| Compound | Space group | Case | lab value | Functional | Remark | Result |
|---|---|---|---|---|---|---|
| LaPdSi2 | Cmcm | +1.5% biaxial strain in the (001) plane | - | HISS+SOC | doubtful: the k-mesh, or the interpolation on it, may be too coarse | N(E) within ~0.2 eV of E_F 0.321 states/eV per atom |
| alpha-MoB₂ | P6/mmm | - | - | MS2 | - | N(E) within ~0.2 eV of E_F 0.511 states/eV per atom; avg. Fermi velocity v_F 6.274 10⁵ m/s |
| Nb₃Si₂ | P4/mbm | ε_biax = -2% in the (110) plane | - | r²SCAN | - | N(E) within ~0.2 eV of E_F 0.642 states/eV per atom; strain energy per atom 16.80 meV/atom; mean in-plane stress σ_∥ (positive = tensile) -8.417 GPa |
| ScCu3P2 | P-3m1 | on the lattice of YCu3P2 | - | HSE | - | N(E) within ~0.2 eV of E_F 0.039 states/eV per atom; G_VRH 28.63 GPa; E_VRH 77.12 GPa; C11 172.3 GPa; C12 80.64 GPa; C13 49.49 GPa |
| FeAlSn | I4mm | ε_biax = +2.25% in the (001) plane | - | LAK | - | N(E) within ~0.2 eV of E_F 0.529 states/eV per atom; avg. Fermi velocity v_F 6.151 10⁵ m/s; electron spin polarization in an energy window around E_F -23.81 %; maximum local spin moment 2.728 μB |
| TiC | P6̄m2 | - | - | GGA-PBEsol | - | N(E) within ~0.2 eV of E_F 0.199 states/eV per atom |
| Mo₂Ir₃Co₃ | Pm | - | - | GGA-PBEsol | - | N(E) within ~0.2 eV of E_F 0.818 states/eV per atom; electron spin polarization in an energy window around E_F 6.56 %; maximum local spin moment 0.597 μB |
| GeSe2 | P-3m1 | - | GeSe2 (amorphous): shear modulus 10 GPa, Young's modulus 27.5 GPa | r²SCAN+rVV10 | - | N(E) within ~0.2 eV of E_F 0.168 states/eV per atom; avg. Fermi velocity v_F 2.677 10⁵ m/s; G_VRH 21.66 GPa; E_VRH 54.54 GPa; structural energy difference relative to the P41212 form 64.55 meV/atom; Poisson's ratio (Hill) 0.259 |
| Nb₃Ga₂ | P4/mbm | at the lattice parameters of Nb₃Sn₂ | - | GGA-PBEsol | - | N(E) within ~0.2 eV of E_F 0.481 states/eV per atom |
| Sr₂LiAuIn₄ | Amm2 | - | - | r²SCAN+SOC | - | N(E) within ~0.2 eV of E_F 0.390 states/eV per atom |
| IrNiSi | P4/nmm | at 6 GPa | - | GGA-PBEsol | - | N(E) within ~0.2 eV of E_F 0.755 states/eV per atom |
| SiC | P-4m2 | +1% biaxial strain in the (001) plane | - | HSE | - | N(E) within ~0.2 eV of E_F 0.202 states/eV per atom |
| Co₂C | Pnnm | -1.5% [100] uniaxial strain | - | GGA-PBEsol | doubtful: the average over energy may be far from the value at the Fermi level itself, and can even change the other way | N(E) within ~0.2 eV of E_F 0.888 states/eV per atom |
| TaRhCo₂ | P4/mmm | ε_biax = -3% in the (100) plane | - | r²SCAN | - | N(E) within ~0.2 eV of E_F 0.723 states/eV per atom; avg. Fermi velocity v_F 3.319 10⁵ m/s; strain energy per atom 33.52 meV/atom; mean in-plane stress σ_∥ (positive = tensile) -14.38 GPa |
| HfCo₂NiSi₅ | P3m1 | -1.6% [0001] uniaxial strain | - | SOGGA | - | N(E) within ~0.2 eV of E_F 0.398 states/eV per atom; strain energy per atom 1.674 meV/atom; axial stress under uniaxial loading (tensile positive) -2.183 GPa |
| YScCS | P6₃mc | - | - | OFR2 | - | N(E) within ~0.2 eV of E_F 0.032 states/eV per atom |